Simulation summary

Ga₂NI in #187 by vdW-DF -> DOS within ~0.2 eV of E_F 0.206 states/eV per atom
Ni2GeO4F2 in Pnma by DFT-r2SCAN -> net magnetization 0.2 μ_B/atom